DFT results

r²SCAN predicts that cubic Ga6Pd7Zr4 (Im-3m) has an E_f of -0.73 eV atom⁻¹.
r²SCAN predicts that triclinic Ga4PtRh7 (P-1) has an E_f of -0.41 eV atom⁻¹.
r²SCAN predicts that rhombohedral Al2Mn2V3 (R-3m) has an E_f of -0.32 eV atom⁻¹.
r²SCAN+rVV10 gives tetragonal AuAgBaSb2 (P4/nmm) an E_f of -0.64 eV atom⁻¹.